DFT results

Au3InSb2 in I4/mmm by PET-MAD-S 1.6 (machine-learned potential) (remark: without LO-TO splitting) -> top zone-centre optical mode 145 cm⁻¹
TaV5W6 in Immm by SevenNet-l3i5 (machine-learned potential) (remark: without LO-TO splitting) -> top zone-centre optical mode 260 cm⁻¹
Ca2Ga3Al in Cm by DFT-PBEsol (remark: without LO-TO splitting) -> top zone-centre optical mode 291 cm⁻¹
Au3InSc4 in R-3m by DFT-PBEsol (remark: without LO-TO splitting) -> top zone-centre optical mode 221 cm⁻¹
GaIn6Mg5 in Immm by DFT-PBEsol (remark: without LO-TO splitting) -> top zone-centre optical mode 205 cm⁻¹
Ir2Co3Ag in P3m1 by SevenNet-0 (machine-learned potential) (remark: without LO-TO splitting) -> top zone-centre optical mode 294 cm⁻¹
As2In5Sb3 in Cm by DFT-PBEsol (remark: without LO-TO splitting) -> top zone-centre optical mode 208 cm⁻¹
AgAl4Cu in P3m1 by DFT-PBEsol (remark: without LO-TO splitting) -> top zone-centre optical mode 324 cm⁻¹